Computed values

* tetragonal Mn2Os3Si (I4/mmm, #139), (100)-oriented surface: r²SCAN surface formation energy 2.7 J m⁻²